K2HgSiTe4 (I-42m) | r2SCAN+rVV10 | energy above hull (E_hull): 0.0 meV atom⁻¹ | atomisation energy per atom: 2.83 eV/atom | mass density: 5.22 g/cc | ΔEf with SOC: -0.650 eV/atom
Co4Zn5 (I4/mmm) | r²SCAN | cell volume per atom: 12.3 Å3/atom
K2BiUO6 (P4/m) | r²SCAN | valence-band hole effective mass within the ab plane: 1.9 m₀ | mh* (∥ c): 18 m₀
Li2NiPdH6 (Fm-3m) | r²SCAN | ε2 at 3 eV excluding the intraband (Drude) term: 2.9 | ε2 at 5 eV excluding the intraband (Drude) term: 1.5
VMoCr2 (Fm-3m) | r2SCAN+SOC | μ_orb of V (spins ∥ a): -0.022 Bohr magnetons | μ_orb of Mo (spins ∥ a): -0.012 Bohr magnetons | μ_orb of Cr (spins ∥ a): -0.009 Bohr magnetons
TiTaW2 (F-43m) | r²SCAN | N(EF): 1.08 per eV per atom
Rb2Pm2HfTe6 (C2/m) | r2SCAN+rVV10 | conduction-band effective mass: 0.62 m₀
La4Mn3RuSi4 (P-4m2) | r²SCAN | main component Vzz of the EFG tensor at Ru: -0.43 ×10²¹ V/m² | EFG asymmetry (Ru): 0.00 | unsigned quadrupole coupling constant (QCC) of Ru: 4.76 MHz | highest pure quadrupole resonance frequency of ruthenium: 1.43 MHz
DyAuGe (P63mc) | r²SCAN | number of electrons in occupied 5d states per Dy atom: 2.2 | mean energy of the filled dysprosium 5d states measured from the Fermi level: -3.71 eV | number of electrons in occupied 5d states per Au atom: 9.5 | mean energy of the filled gold 5d states measured from the Fermi level: -6.02 eV | number of electrons in occupied 4s states per Ge atom: 1.4 | mean energy of the filled germanium 4s states measured from the Fermi level: -9.64 eV
HgIn4As4Se (R3m) | r2SCAN+rVV10 | C11: 97.0 GPa | C12: 40.3 GPa | C13: 36.0 GPa | C33: 107 GPa | C44: 21.6 GPa | C14: -8.9 GPa
ZrFe2SiP (I4mm) | r²SCAN | main component Vzz of the EFG tensor at Zr: -5.68 ×10²¹ V/m² | EFG asymmetry (Zr): 0.00 | unsigned quadrupole coupling constant (QCC) of Zr: 24.2 MHz | highest pure quadrupole resonance frequency of zirconium: 7.25 MHz | main component Vzz of the EFG tensor at Fe: 1.17 ×10²¹ V/m² | EFG asymmetry (Fe): 0.37
Ca4RuSn (C2/c) | r²SCAN | average partial charge on calcium by Bader partitioning: 1.22 e | average partial charge on ruthenium by Bader partitioning: -2.23 e | average partial charge on tin by Bader partitioning: -2.66 e
LiCr5S8 (Cm) | r²SCAN | VB1–VB2 splitting in the spin channel of the VBM: 0.09 eV
Ti2Mn2RhIrAl2 (P-4m2) | r²SCAN | distance between the nearest titanium and iridium atoms: 2.57 angstrom | distance between the nearest titanium and manganese atoms: 2.57 angstrom | distance between the nearest manganese and aluminum atoms: 2.59 angstrom | distance between the nearest rhodium and aluminum atoms: 2.65 angstrom
RbAuBr4 (P21/c) | r2SCAN+rVV10 | me* (9° from a*): 1.6 m₀ | effective electron mass in the b direction: 6.2 m₀ | electron mass 9° off the c-axis: 24 m₀
Fr2RbAsI6 (Fm-3m) | r2SCAN+rVV10 | average partial charge on francium by Bader partitioning: 0.87 e | average partial charge on rubidium by Bader partitioning: 0.79 e | average partial charge on arsenic by Bader partitioning: 0.72 e | average partial charge on iodine by Bader partitioning: -0.54 e
Li4NpO5 (I4/m) | r²SCAN | C16: -22.7 GPa
Y8IrIn2 (C2/m) | r²SCAN | absorption cross section per particle volume (C_abs/V) for a small sphere immersed in water, 400 to 700 nm: 20 μm²/μm³ | absorption cross section per particle volume (C_abs/V) for a small sphere immersed in water, 700 to 1350 nm: 5.5 μm²/μm³
MnPd6Ge (P4/mmm) | r²SCAN | number of electrons in occupied 4p states per Ge atom: 2.5 | mean energy of the filled germanium 4p states measured from the Fermi level: -4.42 eV
HfZr3Pt2 (P4mm) | r²SCAN | worst-axis resistivity scaling figure of merit ρ0 × λ: 15.7 ×10⁻¹⁶ Ω m²
rhodium(II) oxide (P42/mmc) | HSE06 | magnitude of the largest Rh magnetic moment within atomic spheres: 0.27 Bohr magnetons
KHfSe2F (P21/m) | r2SCAN+rVV10 | conduction-band effective mass: 0.64 m₀
Ir2CrGa (P4/mmm) | r²SCAN | calculated band gap in the presence of spin-orbit coupling: 0.00 eV
beta1-Cu3Al (Fm-3m) | r²SCAN | bulk modulus: 152 GPa
C14H14Cl2CuN2O2 (P-1) | r2SCAN+rVV10 shifted to the HSE06 gap | refractive index n (λ → ∞): 1.75 | high-frequency relative permittivity: 3.05 | real refractive index (589 nm): 1.78 | Δn(λ → ∞): 0.260 | optical anisotropy Δn (589 nm): 0.277 | V-number: 28
HgSbI (C2/m) | r2SCAN+rVV10 | number of electrons in occupied 5p states per I atom: 5.5 | DOS-weighted average of E − E_VBM over occupied I 5p states: -2.59 eV
Cu8Si (I4/mmm) | r²SCAN | ε2 at 0.5 eV excluding the intraband (Drude) term: 91 | ε2 at 0.75 eV excluding the intraband (Drude) term: 65 | ε2 at 1 eV excluding the intraband (Drude) term: 26 | ε2 at 1.25 eV excluding the intraband (Drude) term: 15 | ε2 at 1.5 eV excluding the intraband (Drude) term: 9.9 | ε2 at 2 eV excluding the intraband (Drude) term: 5.6
Sc4TcTl3 (P4/mmm) | r²SCAN | absorption cross section per particle volume (C_abs/V) for a small sphere immersed in water, 400 to 700 nm: 12 μm²/μm³ | absorption cross section per particle volume (C_abs/V) for a small sphere immersed in water, 700 to 1350 nm: 5.2 μm²/μm³
Pa2Se5 (C2/c) | r2SCAN+rVV10 | heat of formation: -1.50 eV/atom
WRh4Ir2 (C2/m) | r²SCAN | absorption cross section per particle volume (C_abs/V) for a small sphere immersed in water, 400 to 700 nm: 7.3 μm²/μm³ | absorption cross section per particle volume (C_abs/V) for a small sphere immersed in water, 700 to 1350 nm: 1.9 μm²/μm³
Mn2Ge (P-62m) | r²SCAN | distance between the nearest manganese and germanium atoms: 2.42 angstrom
Ba2Au4Ge3Si (P-4m2) | r²SCAN | intraband plasma frequency: 4.45 eV | vF,rms: 6.36 ×10⁵ m/s | ρλ: 16.6 ×10⁻¹⁶ Ω m² | ωp,min: 3.20 eV | maximum plasma frequency: 4.96 eV | best-axis ρλ: 13.3 ×10⁻¹⁶ Ω m²